Computed values

## monoclinic TlSbS2 (space group C2/c, #15)
r2SCAN results
density ρ: 5.70 g/cm3
decomposition energy (negative if stable): 18 meV per atom
cohesive energy: 3.04 eV per atom
experiment: TlSbS2 (weissbergite, P-1): density = 6.1 g/cm³ (X-ray)

## rhombohedral VAl3O6 (space group R3, #146)
r²SCAN+U results
density ρ: 4.23 g/cm3
decomposition energy (negative if stable): 31 meV per atom

## cubic CsSbO3 (space group Fd-3m, #227)
r2SCAN results
density ρ: 6.29 g/cm3
decomposition energy (negative if stable): 128 meV per atom
cohesive energy: 3.90 eV per atom

## trigonal Sn20Al14La6Sb19 (space group P-3m1, #164)
r2SCAN results
density ρ: 5.13 g/cm3
decomposition energy (negative if stable): 36 meV per atom
cohesive energy: 3.57 eV per atom
density of states at the Fermi level: 0.09 per eV per atom

## orthorhombic Ru4ThAs10P2 (space group Pmmm, #47)
r2SCAN results
density ρ: 7.94 g/cm3
decomposition energy (negative if stable): 18 meV per atom
cohesive energy: 4.49 eV per atom

## Hf2TaAl (space group Cmcm)
r2SCAN results
density ρ: 12.19 g/cm3
decomposition energy (negative if stable): 67 meV per atom
cohesive energy: 6.26 eV per atom
density of states at the Fermi level: 0.63 per eV per atom

## tetragonal AlKTe2 (space group I-42d, #122)
r²SCAN+rVV10 results
density ρ: 3.79 g/cm3
decomposition energy (negative if stable): 48 meV per atom
cohesive energy: 3.32 eV per atom

## ullmannite-type IrSbSe (space group P213, #198)
r2SCAN results
density ρ: 10.80 g/cm3
decomposition energy (negative if stable): -118 meV per atom
cohesive energy: 4.60 eV per atom
experiment: density = 11.04 g/cm³ (pyrite type, 298 K, ordered, X-ray density)